Task: estimate the Stillinger-Weber (force field) result for HgCd<sub>3</sub>Se<sub>4</sub> (space group P-43m).
Answer: atomic volume 27.8 A^3/atom

Q: What does GGA-PBEsol give for AlInP<sub>2</sub> (space group P-4m2) (+2.4% isotropic strain within the (100) plane)?
A: The polycrystalline Poisson's ratio ν (Hill average) is 0.258, the isotropic aggregate V<sub>P</sub> is 5.688 km/s, the polycrystalline transverse sound velocity is 3.247 km/s and the elastic Debye temperature θ<sub>D</sub> is 375.1 K.